Calculated properties

crystal & space group & system & functional & remark & elastic constant C$_{44}$ [GPa] & Voigt-Reuss-Hill Poisson ratio ν$_{VRH}$ & isotropic aggregate V$_{P}$ [km s⁻¹] & v$_{t}$ (polycrystal) [km s⁻¹] & Debye temperature from elastic wave velocities [K] & measured \\
\hline
Ga$_{3}$Y & Pm-3m & on the lattice of YAl3 & PBE & - & 40.31 & 0.265 & 4.400 & 2.489 & 307.1 & - \\
cinnabar CdTe & - & on the lattice of HgTe & PET-MAD-S 1.6 (machine-learned potential) & doubtful & 16.37 & 0.306 & 2.997 & 1.585 & 163.9 & unstrained CdTe (phase not stated): Debye temperature 158 K (bulk value); unstrained CdTe (zincblende, F-43m): Poisson's ratio 0.41, longitudinal speed of sound 3.4 km/s (300 K), transverse speed of sound 1.7 km/s (300 K) \\